Te-I(0001) surface (7.9 Å film) was studied in PBE, where its distance between the film's outermost nuclei equals 5.160 Å. hexagonal close-packed Na(0001) surface (12.4 Å film) was studied in PBEsol, where its distance between the film's outermost nuclei equals 9.191 Å. Within r2SCAN, tetragonal HLi4N(001) surface (No. 88) (12.3 Å film) is found to have a distance between the film's outermost nuclei of 11.55 Å and a shortest distance between two atoms of 1.846 Å. Within PBE, the (001) surface of cubic RbBH4 (F-43m) (7.0 Å film) is found to have a distance between the film's outermost nuclei of 4.952 Å and a shortest distance between two atoms of 1.231 Å. Within PBEsol, cubic CaH2(110) surface (No. 225) (22.8 Å film) is found to have a distance between the film's outermost nuclei of 20.94 Å and a shortest distance between two atoms of 2.227 Å. CsCl-type CsH(110) surface (No. 221) (21.8 Å film) was studied in PBE, where its distance between the film's outermost nuclei equals 19.03 Å and its shortest distance between two atoms equals 3.190 Å. The (001) surface of NaBH4 (P42/nmc) (5.8 Å film) was studied in PBEsol, where its distance between the film's outermost nuclei equals 4.463 Å and its shortest distance between two atoms equals 1.230 Å. cubic BrH4N(110) surface (No. 215) (5.6 Å film) was studied in r2SCAN, where its distance between the film's outermost nuclei equals 4.181 Å and its shortest distance between two atoms equals 1.018 Å.